Simulation summary

Compound; Case; Functional; Result
gaseous AlH2(OtBu)⁺; doublet, cation of: (tert-butoxo)dihydridoaluminium; ωB97X-D3(BJ); "centre-to-ligand Al–H distance 1.559 angstrom; aluminum–oxygen distance 1.771 angstrom; θ(H–Al–H) 140 °; smallest angle between Al–H and Al–O bonds at the same Al atom 109 °; maximum bond angle θ(H-Al-O) 111 °"
gaseous AlH2Br⁻; doublet, anion of: bromodihydridoaluminium; ωB97X-D3(BJ); "centre-to-ligand Al–H distance 1.625 angstrom; aluminum–bromine distance 2.415 angstrom; smallest angle between Al–Br and Al–H bonds at the same Al atom 106 °; maximum bond angle θ(Br-Al-H) 107 °; θ(H–Al–H) 113 °"
gaseous AlH2(NEt2)⁺; doublet, cation of: (diethylamido)dihydridoaluminium; ωB97X-D3(BJ); "centre-to-ligand Al–H distance 1.560 angstrom; aluminum–nitrogen distance 1.926 angstrom; θ(H–Al–H) 139 °; θ(H–Al–N) 111 °"
gaseous AlH2(OH2); name: aquadihydridoaluminium; ωB97X-D3(BJ); "centre-to-ligand Al–H distance 1.610 angstrom; aluminum–oxygen distance 2.073 angstrom; θ(H–Al–H) 117 °; θ(H–Al–O) 93 °"
gaseous AlH(OMe)2⁺; doublet, cation of: hydridodimethoxoaluminium; ωB97X-D3(BJ); "centre-to-ligand Al–H distance 1.545 angstrom; length of the shortest bond between central Al and ligand O 1.627 angstrom; maximum Al–O distance (central atom to ligand) 1.870 angstrom; smallest angle between Al–H and Al–O bonds at the same Al atom 111 °; maximum bond angle θ(H-Al-O) 146 °; θ(O–Al–O) 103 °"
the product complex of the gas-phase abstraction AlH(CH3)2 + O → Al(CH3)2 + OH; triplet; ωB97X-D3(BJ); "distance between the Al and H atoms whose bond is broken in the reaction 2.38 angstrom; Al-H Mayer bond order (bond broken by the reaction) 0.04; r_O–H (bond formed during the reaction) 0.96 angstrom; Mayer bond order of the O–H bond formed in the reaction 0.95"
gaseous AlH2(tBu)⁻; doublet, anion of: (tert-butyl)dihydridoaluminium; ωB97X-D3(BJ); "centre-to-ligand Al–H distance 1.642 angstrom; centre-to-ligand Al–C distance 2.038 angstrom; θ(C–Al–H) 109 °; θ(H–Al–H) 111 °"
reactant complex of the gas-phase ligand exchange MoH2Cp2 + AlCl3 → MoHCp2Cl + AlHCl2; spin-zero state; ωB97X-D3(BJ); "r_Al–H (bond formed during the reaction) 1.95 angstrom; Mayer bond order of the Al–H bond formed in the reaction 0.20"
gaseous AlH2(SiH3); -; PBE0-D3(BJ); "Al-H bond length (central atom to ligand) 1.588 angstrom; Al-Si bond length (central atom to ligand) 2.456 angstrom; IAO net atomic charge on the central aluminum atom 0.59 e; q(Al) of the central atom from Bader analysis 2.12 e"
the gas-phase ligand exchange RhCl3 + AlH3 → RhHCl2 + AlH2Cl; -; ωB97X-D3(BJ); "bond distance d(Al–H) (reactant 2, reacting bond) 1.59 angstrom; Al-H Mayer BO (reacting bond, reactant 2) 0.95; Hirshfeld charge on Al in the second reactant 0.49 e"
gaseous AlH(SiH3)⁻; singlet, anion of: hydrido(silyl)aluminium; ωB97X-D3(BJ); "centre-to-ligand Al–H distance 1.683 angstrom; aluminum–silicon distance 2.555 angstrom; θ(H–Al–Si) 88 °"
pre-reaction complex for the gas-phase abstraction reaction AlH(CH₃)₂ + O → Al(CH₃)₂ + OH; S = 1; ωB97X-D3(BJ); "distance between the Al and H atoms whose bond is broken in the reaction 1.59 angstrom; Al-H Mayer bond order (bond broken by the reaction) 0.94; r_O–H (bond formed during the reaction) 2.80 angstrom; Mayer bond order of the O–H bond formed in the reaction 0.00"
gaseous AlHBr⁺; singlet, cation of: bromohydridoaluminium; ωB97X-D3(BJ); "aluminum–hydrogen distance 1.544 angstrom; aluminum–bromine distance 2.140 angstrom; θ(Br–Al–H) 180 °"
encounter complex for gas-phase conversion of SiHCl₃ and AlI₃ into SiCl₃I and AlHI₂ by ligand exchange; spin-zero state; ωB97X-D3(BJ); "r_Al–H (bond formed during the reaction) 3.24 angstrom; Mayer bond order of the Al–H bond formed in the reaction 0.00"
gaseous AlHEt2; name: diethylhydridoaluminium; ωB97X-D3(BJ); "centre-to-ligand Al–H distance 1.596 angstrom; centre-to-ligand Al–C distance 1.956 angstrom; θ(C–Al–C) 121 °; θ(C–Al–H) 120 °"
the transition state of the gas-phase ligand exchange SiHCl3 + Al(C2H5)3 → SiCl3CH2CH3 + AlH(C2H5)2; singlet path; ωB97X-D3(BJ); "Al-H distance (forming bond) 1.73 angstrom; Mayer bond order of the developing aluminum–hydrogen bond 0.38"
encounter complex for gas-phase conversion of SiH(CH₃)₃ and Al(CH₃)₃ into Si(CH₃)₄ and AlH(CH₃)₂ by ligand exchange; spin-zero state; ωB97X-D3(BJ); "r_Al–H (bond formed during the reaction) 1.94 angstrom; Mayer bond order of the Al–H bond formed in the reaction 0.18"
gas-phase reaction Al(CH3CH(CH3)O)(CH3)2 + SiH(OSiH3)3 → AlH(CH3CH(CH3)O)(CH3) + Si(CH3)(OSiH3)3; "second reactant: a molecular model of a hydride; surface modeled: silica"; ωB97X-D3(BJ); "Al-H distance (new bond, first product) 1.59 angstrom; Mayer bond order of the new Al-H bond in the first product 0.96; Hirshfeld partial charge on the Al atom of the first product 0.58 e; length of the new silicon–carbon bond in the second reaction product 1.84 angstrom; Si–C Mayer bond order in the second product (new bond) 1.22; partial atomic charge (Hirshfeld) of the reaction-center Si in product 2 0.57 e"
gaseous AlH2(NHtBu); name: (tert-butylamido)dihydridoaluminium; ωB97X-D3(BJ); "centre-to-ligand Al–H distance 1.586 angstrom; aluminum–nitrogen distance 1.770 angstrom; θ(H–Al–H) 123 °; smallest angle between Al–H and Al–N bonds at the same Al atom 115 °; maximum bond angle θ(H-Al-N) 123 °"
gaseous AlH; name: aluminium monohydride; ωB97X-D3(BJ); aluminum–hydrogen distance 1.657 angstrom
gaseous AlH(OSiMe3); name: hydrido(trimethylsiloxo)aluminium; ωB97X-D3(BJ); "centre-to-ligand Al–H distance 1.609 angstrom; aluminum–oxygen distance 1.686 angstrom; θ(H–Al–O) 116 °"
gaseous AlH3(NH3); -; PBE0-D3(BJ); "Al-H bond length (central atom to ligand) 1.601 angstrom; Al-N bond length (central atom to ligand) 2.060 angstrom; IAO net atomic charge on the central aluminum atom 0.54 e; q(Al) of the central atom from Bader analysis 2.27 e"
gaseous AlH(SiMe3)⁻; singlet, anion of: hydrido(trimethylsilyl)aluminium; ωB97X-D3(BJ); "centre-to-ligand Al–H distance 1.690 angstrom; aluminum–silicon distance 2.530 angstrom; θ(H–Al–Si) 88 °"
the transition state of the gas-phase ligand exchange AlH(CH3)2 + SiH2I2 → Al(CH3)2I + SiH3I; singlet path; ωB97X-D3(BJ); "Al···H separation in the bond undergoing cleavage 1.72 angstrom; Mayer bond order of the breaking Al–H bond 0.37; Si···I separation in the bond undergoing cleavage 2.73 angstrom; Mayer bond order of the breaking Si–I bond 0.64; Al-I distance (forming bond) 2.60 angstrom; Mayer bond order of the developing aluminum–iodine bond 0.67"